First-principles data

formula; system; method; remark; adsorption energy before reaction (negative if bound) [eV]; reaction energy relative to the separated reactants [eV]
clean amorphous HfO2 surface; etch step NF3(g) → 2 F (each on 1 Hf) + NF (on 1 O) (NF3 breaking its N-F bond), surface unit cell of 1.19 nm²; HSE06-D3(BJ)//r2SCAN+rVV10; "not checked against measurements; one patch of a glass that a learned potential made"; -0.47; -4.85